DFT results

Within PET-OMAD-S (machine-learned potential), YSc$_{2}$InN$_{4}$ (I$\bar{4}$m2) is found to have a shear modulus (Hill average) of 117.7 GPa, a Young's modulus (Hill average) of 289.9 GPa, an elastic constant C11 of 325.7 GPa, an elastic constant C12 of 100.7 GPa, an elastic constant C13 of 109.2 GPa and an elastic constant C33 of 330.2 GPa. HfGeSi$_{2}$O$_{8}$ (I$\bar{4}$m2) was studied in DFT-PBE, where its density equals 5.793 g/cm³, its mean distance to the nearest neighbour equals 1.710 Å, its lattice constant a equals 6.429 Å, its lattice constant c equals 6.037 Å and its mean distance from the Ge site to its 8 nearest neighbours equals 2.135 Å. In2Al2BAs5 (Cm) (-2% biaxial strain in the (001) plane) was studied in DFT-PBEsol, where its energy relative to the unstrained cell equals 6.802 meV/atom and its mean in-plane stress, positive in tension equals -2.440 GPa. Ti$_{4}$CrBi$_{2}$ (I4/mcm) was studied in DFT-PBE, where its net magnetic moment equals 0.0 μB/atom. Within DFT (r2SCAN), Na3Cl2Br (P-6m2) (+3% biaxial strain in the (0001) plane, other dimensions held) is found to have an energy relative to the unstrained cell of 6.508 meV/atom and a mean in-plane stress, positive in tension of 1.728 GPa. Ta$_{2}$W$_{3}$N$_{5}$ (P$\bar{6}$m2) (biaxially strained by +1.6% in the (0001) plane) was studied in DFT-PBE, where its strain normal to the (0001) plane equals -0.965 %. Within r²SCAN+SOC, Nb2TiWO8 (Cm) (+1.5% uniaxial strain along [001]) is found to have a density of states within about 0.4 eV of the Fermi level of 0.318 states/eV per atom. Within MACE-MPA-0 (machine-learned potential), Zr2WSiO8 (R3m) (+2.25% uniaxial strain along [0001]) is found to have an energy relative to the unstrained cell of 1.940 meV/atom and a uniaxial stress, positive in tension of 1.078 GPa.